Calculated properties

| Crystal | Space group | Method | Remark | Net moment [μB per atom] |
|---|---|---|---|---|
| SrTe3 | Cmcm | r2SCAN+rVV10 | - | 0.00 |
| triclinic TiNbSbO₆ | P-1, triclinic | r²SCAN | - | 0.00 |
| Cs2LuF5 | Amm2 | PBE0 | - | 0.00 |
| rhombohedral Na₃PO₃Se | R3c, rhombohedral | r2SCAN+rVV10 | - | 0.00 |
| monoclinic Ba₂GeSe₄ | P2₁/m, monoclinic | r2SCAN+rVV10 | - | 0.00 |
| Na2LiGa3I12 | P212121 | r2SCAN+rVV10 | - | 0.00 |
| ZnHf(BO3)2 | R-3 | r²SCAN | - | 0.00 |
| Li2MoRuAl4 | Cmmm | r²SCAN | - | 0.00 |
| Na4AuHg | I422 | PBEsol | - | 0.00 |
| Rb2NbSbO6 | P21/m | r²SCAN | - | 0.00 |
| trigonal Na₂ThSb₂ | P-3m1, trigonal | r2SCAN+rVV10 | - | 0.00 |
| triclinic Na₂Pd(CN)₄ | P-1, triclinic | r²SCAN | - | 0.00 |
| tetragonal BaCu₅AgP₂ | P4/mmm, tetragonal | r2SCAN+rVV10 | - | 0.00 |
| rhombohedral CuSbBr | R-3m, rhombohedral | r2SCAN+rVV10 | - | 0.00 |
| trigonal CuZn₃RhO₅ | P3m1, trigonal | r²SCAN | - | 0.00 |
| rhombohedral Nb₂CCl₂ | R-3m, rhombohedral | r2SCAN+rVV10 | - | 0.00 |
| tetragonal ThPd₂B₂C | I4/mmm, tetragonal | r²SCAN | - | 0.00 |
| RbAgTe | I41md | r2SCAN+rVV10 | - | 0.00 |
| Rb2Au3Bi | R3m | PBE | - | 0.00 |
| orthorhombic ScZrSi₃ | Pmmn, orthorhombic | r²SCAN | - | 0.00 |
| tetragonal Yb₂SnGe₂ | P4/mbm, tetragonal | r²SCAN | - | 0.00 |
| orthorhombic Ni₂Bi₆I₃ | Imm2, orthorhombic | r2SCAN+rVV10 | - | 0.00 |
| elpasolite Cs2KInF6 | Fm-3m | r²SCAN | - | 0.00 |
| triclinic Mg₂ScTaO₆ | P-1, triclinic | r2SCAN+rVV10 | - | 0.00 |
| tetragonal rubidium hexabromotellurate | - | r2SCAN+rVV10 | - | 0.00 |
| tetragonal Li₂PdSn₂ | I4₁/amd, tetragonal | r²SCAN | - | 0.00 |
| Na3Li2Bi4 | I4/mmm | r2SCAN+rVV10 | - | 0.00 |
| monoclinic LiHgB₃O₆ | C2/m, monoclinic | HSE06 | - | 0.00 |
| orthorhombic antiperovskite Sr₃SiO | - | r2SCAN+rVV10 | - | 0.00 |
| hexagonal TaMoS₄ | P-6m2, hexagonal | r²SCAN | - | 0.10 |
| monoclinic Bi₂Se₃ (bismuth selenide) | C2/m, monoclinic | r2SCAN+rVV10 | - | 0.00 |
| hexagonal Y₂Os₂I | P-6m2, hexagonal | r2SCAN+rVV10 | the magnetic order is undecided | 0.04 |